DFT results

formula & symmetry & case & functional & remark & transition level above the bulk valence band (+1/0, in the bulk) [eV] & transition level above the bulk valence band (0/-1, in the bulk) [eV] \\
\hline
Si & Fd$\bar{3}$m, no. 227 & Zr interstitial at the Lomer dislocation, Burgers vector 1/2⟨110⟩, line along ⟨110⟩, glide plane (001), core structure: 5/7 ring, one defect per 15.4 Å of line & r2SCAN & not checked against measurements; the crystal between the cell's cores is strongly sheared & 0.64 & 0.70 \\